Calculated properties

We ran r2SCAN with HSE06 band edges on a lanthanum substitutional on strontium (La$_\text{Sr}$) in SrSiN$_{2}$ [P2$_{1}$/c] (in the growth environment that most promotes this defect) (remark: further charges may be stable) and found that its ΔH$_{f}$ (E$_{F}$ = E$_{VBM}$ + E$_{g}$/2) is -0.02 eV.

When the C$_{10}$H$_{10}$Cl$_{4}$MnN$_{2}$ (22-1) surface [C2/c] (terminated by H (out of HCl), with half a plane of H, Cl (out of HCl) and CH beneath, from the bulk band edges) is calculated with HSE06, the electron affinity is 4.02 eV.

When the GdAl$_{2}$Si$_{2}$ (0001) surface [P-3m1] (Al-terminated, with Si beneath) is calculated with r2SCAN, the atom-projected moment m of the Gd atoms closest to the surface is 7.12 μB.

When Ga$_\text{i}$ diffusion in germanium(IV) oxide [P3$_{1}$21] (α-quartz, 3+ charge state) is calculated with HSE06, the energy barrier for migration along [0 0 1] is 0.34 eV.